{"formula": "baddeleyite-type hafnia", "case": "S_O, on the O site with 3 Hf neighbours at a mean 2.08 Å, net spin 0 μB at charge 0 and 1 μB at charge -1", "xc": "HISS", "remark": "such values missed their lab check", "Franck-Condon photoionization energy for electron release from charge -1 [eV]": 1.23}